DFT results

When the ligand transfer F* + B(CH3)3 → CH3* + BF(CH3)2, which hands CH3 to a top Al atom (originally bonded to 4 F and 2 O) on amorphous AlOF (1.39 nm² cell) is calculated with r²SCAN+rVV10 (remark: one site of one small amorphous model; the starting site has a lower form), the C-Al distance at the transition state (a bond that the reaction forms) is 2.06 Å, the B-F distance at the transition state (a bond that the reaction forms) is 1.60 Å, the B-C distance at the transition state (a bond that the reaction breaks) is 2.01 Å and the lower bound on the transition state's imaginary frequency is 234 cm-1.